| Compound | Space group | Case | Theory | Remark | Result |
|---|---|---|---|---|---|
| ordered MgSe$_{0.75}$Te$_{0.25}$ | Cm, no. 8 | - | HSE | - | calculated E$_{gap}$ 2.92 eV |
| L12 Au$_3$Cu | - | under +1.2% shear between [110] and [001] | HISS | without LO-TO splitting | top zone-centre optical mode 158 cm⁻¹ |